DFT results

At the PET-OMat-S (machine-learned potential) level, tetragonal zirconium titanium niobium germanide ZrTi$_2$NbGe$_2$ (P4mm) (remark: without LO-TO splitting) shows a highest Γ-point phonon frequency of 328 1/cm.